Cu4PtPdCo2 (P4mm) (under an applied pressure of 10 GPa) was studied in DFT (PBE), where its lattice constant a equals 2.644 Å, its lattice parameter c equals 13.80 Å, its ρ equals 11.60 g/cc, its average distance from each atom to its closest neighbor equals 2.505 Å, its shortest Pd–neighbor distance in the first coordination shell equals 2.573 Å and its longest Pd–neighbour distance in the first coordination sphere equals 2.644 Å.

Within r2SCAN meta-GGA, Mo2P3F3 (Cmmm) (under an applied pressure of 1.5 GPa) is found to have a lattice constant a of 8.577 Å, a b lattice parameter of 9.324 Å, a lattice parameter c of 3.992 Å, a ρ of 3.556 g/cc, an average distance from each atom to its closest neighbor of 2.123 Å and a shortest Mo–neighbor distance in the first coordination shell of 2.007 Å.

MnSe (R-3m) (+1% biaxial strain in the (0001) plane) was studied in DFT (PBE), where its lattice constant a equals 3.858 Å, its lattice parameter c equals 9.224 Å, its ρ equals 5.609 g/cc, its average distance from each atom to its closest neighbor equals 2.707 Å, its shortest Mn–neighbor distance in the first coordination shell equals 2.707 Å and its longest Mn–neighbour distance in the first coordination sphere equals 2.707 Å. Measurements on unstrained MnSe (cubic, Fm-3m) find a density of 5.45 g/cm³ (298 K).

Within DFT (PBEsol), ZnHgSSe (R3m) (uniaxial [0001] strain of +1%) is found to have a lattice constant a of 4.059 Å, a lattice parameter c of 20.15 Å, a ρ of 6.530 g/cc, an average distance from each atom to its closest neighbor of 2.409 Å, a shortest Se–neighbor distance in the first coordination shell of 2.473 Å and a longest Se–neighbour distance in the first coordination sphere of 2.637 Å.